HSE predicts that O-site N in Nb2O14S3 (space group Pna2_1, no. 33) (site at 0.21 0.47 0.04, multiplicity 4, Wyckoff letter a) has an acceptor ionization energy (0/-) of 2.28 eV and a (0/-) charge transition level below the CBM of 2.46 eV.
r2SCAN with HSE06 band edges predicts that Mg-site Al in normal spinel TiMg2O4 (space group Fd-3m, no. 227) (remark: further charges may be stable) has a (+/0) charge transition level above the VBM of 5.33 eV and a donor ionization energy (+/0) of 0.97 eV.
DD-RSH-CAM predicts that an interstitial H atom in In2Sr2O5 (space group C2/m, no. 12) has a (+/0) charge transition level above the VBM of 4.15 eV and a donor ionization energy (+/0) of 0.02 eV.
HSE gives Si vacancy in BaSi2O2N2 (space group Pbcn) a (+/0) charge transition level above the VBM of 1.65 eV, a donor ionization energy (+/0) of 2.78 eV, an acceptor ionization energy (0/-) of 2.87 eV, a (0/-) charge transition level below the CBM of 1.57 eV, a (-/2-) charge transition level above the VBM of 3.02 eV and a (-/2-) charge transition level below the CBM of 1.41 eV.
r2SCAN with HSE06 band edges predicts that Be on Cu's site in Cu2BeSnSe4 (space group I-4) (site 2c at 0 0.5 0.25) has a (+/0) charge transition level above the VBM of 1.19 eV and a donor ionization energy (+/0) of 0.01 eV.
HSE predicts that Cd-site In in CdRbCl3 (space group Pnma, no. 62) has a (+/-) charge transition level above the VBM of 3.65 eV and a (+/-) charge transition level below the CBM of 1.47 eV.
HSE predicts that O-site Cl in SbP5O14 (space group Pnma, no. 62) (8d site (0.01, 0.63, 0.16)) has a (+/-) charge transition level above the VBM of 3.35 eV and a (+/-) charge transition level below the CBM of 2.98 eV.
HSE gives a vacancy on the La sublattice in Bi2La4S9 (space group Pnma, no. 62) (Wyckoff 4c, x = 0.32, y = 0.25, z = 0.27) a (3+/+) charge transition level above the VBM of 0.49 eV, a (3+/+) charge transition level below the CBM of 1.22 eV, a (+/-) charge transition level above the VBM of 0.75 eV, a (+/-) charge transition level below the CBM of 0.95 eV, a (-/3-) charge transition level above the VBM of 0.83 eV and a (-/3-) charge transition level below the CBM of 0.88 eV.
r2SCAN+rVV10 with HSE06 band edges predicts that an interstitial H atom in TiS2 (space group R-3m, no. 166) has a (+/0) charge transition level above the VBM of 0.65 eV and a donor ionization energy (+/0) of 0.00 eV.
r2SCAN with HSE06 band edges predicts that a Zn antisite on the Sn site in SnZn2SiAs4 (space group I-4, no. 82) (remark: further charges may be stable) has an acceptor ionization energy (0/-) of 0.02 eV, a (0/-) charge transition level below the CBM of 1.34 eV, a (-/2-) charge transition level above the VBM of 0.10 eV and a (-/2-) charge transition level below the CBM of 1.27 eV.
PBE0 gives an In–Fe defect pair (In_Ga–Fe_Ga) in β-Ga2O3 a (+/0) charge transition level above the VBM of 1.06 eV and an acceptor ionization energy (0/-) of 4.15 eV.
r²SCAN predicts that C on B's site next to a vacancy of B in BN (space group F-43m) has a (+/0) charge transition level above the VBM of 0.60 eV, an acceptor ionization energy (0/-) of 1.76 eV and a (-/2-) charge transition level above the VBM of 2.53 eV.
r2SCAN with HSE06 band edges gives Ca-site Li in Ca3B2N4 (space group Pnnm, no. 58) (at (x, y, z) = (0.25, 0.24, 0), Wyckoff 4g) (remark: further charges may be stable) an acceptor ionization energy (0/-) of 0.49 eV and a (0/-) charge transition level below the CBM of 3.08 eV.
HSE predicts that a vacancy on the Ga sublattice in GaMgAgSe3 (space group Cm, no. 8) (remark: further charges may be stable) has a (+/-) charge transition level above the VBM of 0.37 eV, a (+/-) charge transition level below the CBM of 0.92 eV, a (-/2-) charge transition level above the VBM of 0.98 eV and a (-/2-) charge transition level below the CBM of 0.32 eV.
DD-RSH-CAM predicts that a vacancy on the Ag sublattice in HgAg2SiS4 (space group I-42m, no. 121) (remark: further charges may be stable) has a (+/-) charge transition level above the VBM of 0.34 eV and a (+/-) charge transition level below the CBM of 1.58 eV.
r2SCAN with HSE06 band edges predicts that Be-site Li in wurtzite BeSe (space group P6_3mc, no. 186) (remark: further charges may be stable) has an acceptor ionization energy (0/-) of 0.22 eV and a (0/-) charge transition level below the CBM of 3.90 eV.
PBE0 gives a N–Ga defect pair (N_O–Ga_Ge) in argutite (GeO2) (remark: Ga_Ge–N_O(+4) may not be converged; Ga_Ge–N_O(+3) has rearranged away from the named sites) a (4+/3+) charge transition level above the VBM of 1.18 eV.
r²SCAN predicts that a Zr–S defect pair (Zr_Si–S_O) in quartz (SiO2) (space group P3_221, no. 154) (remark: the host may rearrange around S_O–Zr_Si(+2)) has a (2+/+) charge transition level above the VBM of 0.46 eV.
r2SCAN with HSE06 band edges predicts that a vacancy on the Zn sublattice in Zn4Se3S (space group R3m, no. 160) (site at 0 0 0.25, multiplicity 3, Wyckoff letter a) has a (-/2-) charge transition level above the VBM of 1.13 eV and a (-/2-) charge transition level below the CBM of 1.34 eV.
HSE gives interstitial Mo in HfMo2O8 (space group P-31c) (remark: further charges may be stable) a (6+/5+) charge transition level above the VBM of 0.64 eV, a (6+/5+) charge transition level below the CBM of 4.03 eV, a (5+/4+) charge transition level above the VBM of 1.28 eV, a (5+/4+) charge transition level below the CBM of 3.39 eV, a (4+/3+) charge transition level above the VBM of 1.93 eV and a (4+/3+) charge transition level below the CBM of 2.74 eV.
HSE predicts that a native Ba interstitial in Bi2CaBa2 (space group Cmc2_1, no. 36) (remark: further charges may be stable) has a (2+/+) charge transition level above the VBM of 1.23 eV and a (2+/+) charge transition level below the CBM of 0.13 eV.
r2SCAN with HSE06 band edges predicts that an interstitial H atom in TaMg2N3 (space group C2/m, no. 12) has a (+/0) charge transition level above the VBM of 2.13 eV and a donor ionization energy (+/0) of 0.00 eV.
r2SCAN with HSE06 band edges predicts that a Nb antisite on the Dy site in scheelite-type NbDyO4 (remark: further charges may be stable; 4f levels left out) has a (2+/+) charge transition level above the VBM of 3.44 eV, a (2+/+) charge transition level below the CBM of 2.01 eV, a (+/0) charge transition level above the VBM of 4.06 eV and a donor ionization energy (+/0) of 1.40 eV.
HSE gives Sr-site Li in Ba6SrZrB6O18 (space group R-3, no. 148) (remark: further charges may be stable) an acceptor ionization energy (0/-) of 0.86 eV and a (0/-) charge transition level below the CBM of 5.02 eV.
DD-RSH-CAM gives S-site F in 1T-ZrS2 (remark: further charges may be stable) a (+/0) charge transition level above the VBM of 1.83 eV and a donor ionization energy (+/0) of 0.02 eV.
r2SCAN with HSE06 band edges predicts that Zn-site Al in ZnAgNaF4 (space group Imma, no. 74) (remark: further charges may be stable) has a (+/-) charge transition level above the VBM of 3.53 eV and a (+/-) charge transition level below the CBM of 0.24 eV.
HSE predicts that Si-site As in BaSiF6 (space group R-3m, no. 166) (remark: further charges may be stable) has a (+/-) charge transition level above the VBM of 5.12 eV, a (+/-) charge transition level below the CBM of 5.05 eV, a (-/3-) charge transition level above the VBM of 8.75 eV and a (-/3-) charge transition level below the CBM of 1.42 eV.
r²SCAN gives Lu on Hf's site next to Y on Hf's site in monoclinic HfO2 (space group P21/c) (remark: the host may rearrange around Lu_Hf–Y_Hf(+1)) a (+/0) charge transition level above the VBM of -0.01 eV.
PBE0 predicts that N on O's site next to Si on Zr's site in monoclinic ZrO2 (space group P21/c) (remark: the host may rearrange around N_O–Si_Zr(+7); N_O–Si_Zr(+7) may not be converged; N_O–Si_Zr(+5) can rearrange into a lower defect; N_O–Si_Zr(+5) may not be converged) has a (7+/5+) charge transition level above the VBM of 0.86 eV.
r2SCAN with HSE06 band edges predicts that Lu-site Mg in WLu2O6 (space group P2_12_12_1, no. 19) (site at 0.01 0.1 0.47, multiplicity 4, Wyckoff letter a) has an acceptor ionization energy (0/-) of 1.10 eV and a (0/-) charge transition level below the CBM of 3.86 eV.
HSE gives a Ba antisite on the Sb site in BaSb2Se4 (space group P2_1/c, no. 14) (Wyck. 4e, frac. coords [0.4, 0.03, 0.59]) (remark: further charges may be stable) a (+/-) charge transition level above the VBM of 0.06 eV and a (+/-) charge transition level below the CBM of 1.59 eV.
HSE predicts that Ag-site Sr in AlZnAgF6 (space group P-31c, no. 163) (remark: further charges may be stable) has a (+/0) charge transition level above the VBM of 4.44 eV and a donor ionization energy (+/0) of 0.21 eV.